Computed values

PET-OMat-S+D3(BJ) (machine-learned potential) predicts that Hg8S3Se5 in R3m has a G_Hill of 15.18 GPa, an E_Hill of 41.37 GPa, a c11 of 75.73 GPa, a c12 of 38.39 GPa, a c13 of 35.86 GPa and a c33 of 81.79 GPa.

MACE-MPA-0 (machine-learned potential) gives In3Al2P3Sb2 in Imm2 a G_Hill of 26.27 GPa, an E_Hill of 69.11 GPa, a highest phonon frequency at q = 0 for the cell used in the calculation of 397.1 cm^-1, a Poisson's ratio (Voigt–Reuss–Hill average) of 0.316, a hardness (Vickers, empirical estimate) of 3.967 GPa and a polycrystalline P-wave velocity of 4.650 km s⁻¹.